DFT results

Task: estimate the AM05 result for WSe₃ (Pm3̄m, No. 221).
Answer: DOS within ~0.2 eV of EF 0.686 states/eV per atom, Fermi velocity averaged over the Fermi surface 5.920 10⁵ m/s, Voigt–Reuss–Hill shear modulus 31.26 GPa, Young's modulus E in the Hill approximation 83.29 GPa, elastic tensor component C11 185.4 GPa and elastic tensor component C12 31.46 GPa

Q: What does DFT-LDA give for ZrN (P6₃/mmc, No. 194) (-0.75% uniaxial deformation along [112̄0])?
A: The DOS within ~0.2 eV of EF is 0.260 states/eV per atom, the strain energy per atom is 0.988 meV per atom and the longitudinal stress in uniaxial tension (+) or compression (−) is -3.445 GPa.

Task: estimate the revTPSS result for MoCrO₆ (Amm2, No. 38) (using the WMoO₆ cell parameters) (remark: doubtful).
Answer: DOS within ~0.2 eV of EF 0.153 states/eV per atom

Task: estimate the RPBE result for Zr2CSn MAX phase (P63/mmc) (-0.75% biaxial strain in the (0001) plane).
Answer: DOS within ~0.2 eV of EF 0.406 states/eV per atom

Q: What does DFT (PBE) give for CuCo₂Ru (Imm2, No. 44) (-4.5% uniaxial deformation along [010])?
A: The DOS within ~0.2 eV of EF is 1.212 states/eV per atom, the Fermi velocity averaged over the Fermi surface is 2.205 10⁵ m/s, the spin polarisation in the vicinity of the Fermi level is -0.66 % and the highest spin moment of any atom is 1.207 μ_B.

Q: What does DFT (PBE) give for Ru₂SrBaO₆ (Amm2, No. 38) (+1.5% uniaxial deformation along [100])?
A: The DOS within ~0.2 eV of EF is 0.643 states/eV per atom, the spin polarisation in the vicinity of the Fermi level is -6.57 %, the highest spin moment of any atom is 0.190 μ_B, the strain energy per atom is 2.277 meV per atom and the longitudinal stress in uniaxial tension (+) or compression (−) is 3.598 GPa.

Q: What does vdW-DF-cx give for ReSSe (R3m)?
A: The DOS within ~0.2 eV of EF is 0.682 states/eV per atom and the Fermi velocity averaged over the Fermi surface is 3.564 10⁵ m/s.

Task: estimate the DFT (PBEsol) result for BiInPt₂Y (P4/nmm, No. 129).
Answer: DOS within ~0.2 eV of EF 0.567 states/eV per atom